Calculated properties

Ru7Rh2Ni (space group P3m1), -3% biaxial strain in the (0001) plane
functional: r2SCAN
mean atomic volume: 12.7 Å^3/atom

KTlCdSnSe4 (space group I222)
functional: PET-OMat-S (machine-learned potential)
mean atomic volume: 30.0 Å^3/atom